Computed values

amorphous HfO₂ with 6.7 OH/nm², reaction O-H* + HfCl4 → O-HfCl3* + HCl at a full inhibitor layer of ethanol (bound by EtOH + OH* → C2H5O* + H2O; 5.9 per nm²), less one molecule per cell,, surface cell area 1.19 nm², p = 10 Pa by transition-state theory on ωB97M-V//r2SCAN+rVV10 (remark: not checked against measurements; one patch of a glass that a learned potential made; with estimated vibrations) -> log10 of the forward rate constant from the adsorbed state (s⁻¹) at 250 °C 2.8
clean (0001) surface of cobalt, reaction [C6H5N]H* + CoCp2 → [C6H5N]Co(C5H5)* + CpH (CoCp2 = bis(cyclopentadienyl)cobalt) at a full inhibitor layer of aniline (bound by aniline → C6H6N* + ½ H2; 2.0 per nm²), surface cell area 1.47 nm², p = 10 Pa by transition-state theory on optB88-vdW//r2SCAN+rVV10 (remark: not checked against measurements; a spectator ligand has slipped on or left its metal; its electronic state is in doubt; with estimated vibrations) -> log10 of the forward rate constant from the adsorbed state (s⁻¹) at 250 °C -4.8
amorphous SiO2 with 4.1 OH per nm², reaction [C4H7O2]* + Ru(EtCp)2 → EtCp* + [C4H7O2]Ru(EtCp) (Ru(EtCp)2 = bis(ethylcyclopentadienyl)ruthenium) at a full inhibitor layer of butanoic acid (bound by nPrCOOH + OH* → C4H7O2* + H2O; 3.4 per nm²), 1.45 nm² cell, gas at 10 Pa by transition-state theory on ωB97M-V//r2SCAN+rVV10 (remark: not checked against measurements; a higher saddle may lie on the way; from a constrained structure, not a true saddle; one patch of a glass that a learned potential made; the slab has a lower form; with estimated vibrations) -> log10 of the forward rate constant from the adsorbed state (s⁻¹) at 250 °C -30.1
bare W(110), reaction Hf(NEtMe)4 → Hf(NEtMe)3* + NEtMe* (Hf(NEtMe)4 = tetrakis(ethylmethylamido)hafnium) at a full inhibitor layer of butanethiol (bound by BuSH → C4H9* + S* + ½ H2; 2.7 per nm²), 1.48 nm² cell, gas at 10 Pa by transition-state theory on rev-vdW-DF2//r2SCAN+rVV10 (remark: not checked against measurements; its electronic state is in doubt; the inhibitors move aside, over an unknown barrier; with estimated vibrations) -> log10 of the forward rate constant from the adsorbed state (s⁻¹) at 250 °C -12.2
(2×1)-reconstructed Si₀.₅Ge₀.₅(100) with each dimer atom capped by one H, reaction Ge-H* + HfCl4 → Ge-Cl* + HfHCl3, surface cell area 1.22 nm², p = 10 Pa by transition-state theory on ωB97M-V//r2SCAN+rVV10 (remark: r2SCAN+rVV10 missed its lab check on sticking probabilities; one random arrangement of the alloy; with estimated vibrations) -> log10 of the forward rate constant from the adsorbed state (s⁻¹) at 250 °C -0.7
amorphous Al₂O₃ with 7.2 OH/nm², reaction Si(nPr)Cl3 → SiC3H7Cl2* + Cl* (Si(nPr)Cl3 = trichloro(propyl)silane), surface cell area 1.11 nm², p = 10 Pa by transition-state theory on ωB97M-V//r2SCAN+rVV10 (remark: r2SCAN+rVV10 missed its lab check on sticking probabilities; includes a surface proton's move; one patch of a glass that a learned potential made; the slab has a lower form; with estimated vibrations) -> log10 of the forward rate constant from the adsorbed state (s⁻¹) at 250 °C 7.0
clean (110) surface of molybdenum, reaction MoO2Cl2 → MoO2Cl* + Cl* at a full inhibitor layer of trichloro(propyl)silane (bound by Si(nPr)Cl3 → SiC3H7* + 3 Cl*; 2.0 per nm²), surface cell area 1.54 nm², p = 10 Pa by transition-state theory on rev-vdW-DF2//r2SCAN+rVV10 (remark: not checked against measurements; from a constrained structure, not a true saddle; the inhibitors move aside, over an unknown barrier; the top may be a constrained point on the way into the layer; with estimated vibrations) -> log10 of the forward rate constant from the adsorbed state (s⁻¹) at 400 °C 11.8
a-WO₃ surface (4.1 OH nm⁻²) representing the native oxide of tungsten, reaction Ru(dmbd)(CO)3 → C9H9O3Ru* + H* (by C-H scission; Ru(dmbd)(CO)3 = tricarbonyl(2,3-dimethylbutadiene)ruthenium), surface cell area 1.46 nm², p = 10 Pa by transition-state theory on optB88-vdW//r2SCAN+rVV10 (remark: r2SCAN+rVV10 missed its lab check on sticking probabilities; one patch of a glass that a learned potential made; with estimated vibrations) -> log10 of the forward rate constant from the adsorbed state (s⁻¹) at 250 °C -6.7